Simulation summary

When KBaCuH₄ (P2₁/m) is calculated with r²SCAN, the abs(CQ) for Ba is 30.8 MHz, the highest NQR transition frequency for Ba is 16.5 MHz, the principal EFG component Vzz at the Cu site is -2.65 ×10²¹ V/m², the asymmetry parameter η of the Cu EFG tensor is 0.42, the abs(CQ) for Cu is 14.1 MHz and the highest NQR transition frequency for Cu is 7.24 MHz.
We ran r²SCAN on MgInGa6 (Pmm2) and found that its abs(CQ) for In is 99.9 MHz and its highest NQR transition frequency for In is 16.6 MHz.
We ran r2SCAN+rVV10 on Rb2BaSrBr6 (P21/c) and found that its abs(CQ) for Ba is 8.15 MHz, its highest NQR transition frequency for Ba is 4.55 MHz, its principal EFG component Vzz at the Sr site is 0.89 ×10²¹ V/m², its asymmetry parameter η of the Sr EFG tensor is 0.43, its abs(CQ) for Sr is 6.53 MHz and its highest NQR transition frequency for Sr is 1.07 MHz.
When CsCuUS3 (Cmcm) is calculated with r2SCAN+rVV10, the abs(CQ) for Cu is 4.13 MHz and the highest NQR transition frequency for Cu is 2.08 MHz.
When FeRh4ZnGa2 (P4/mmm) is calculated with r²SCAN, the abs(CQ) for Zn is 0.290 MHz and the highest NQR transition frequency for Zn is 0.087 MHz.
We ran r²SCAN on BaAlGeH (P3m1) and found that its abs(CQ) for Al is 2.96 MHz, its highest NQR transition frequency for Al is 0.887 MHz, its principal EFG component Vzz at the Ge site is -4.60 ×10²¹ V/m², its asymmetry parameter η of the Ge EFG tensor is 0.00, its abs(CQ) for Ge is 21.8 MHz and its highest NQR transition frequency for Ge is 3.63 MHz.
We ran r²SCAN on LaMgAg₄In₂ (R3̄m) and found that its abs(CQ) for Mg is 2.10 MHz, its highest NQR transition frequency for Mg is 0.630 MHz, its principal EFG component Vzz at the In site is 2.15 ×10²¹ V/m², its asymmetry parameter η of the In EFG tensor is 0.00, its abs(CQ) for In is 40.1 MHz and its highest NQR transition frequency for In is 6.69 MHz.
We ran r²SCAN on Y₂CuGe (Amm2) and found that its abs(CQ) for Ge is 19.1 MHz and its highest NQR transition frequency for Ge is 3.17 MHz.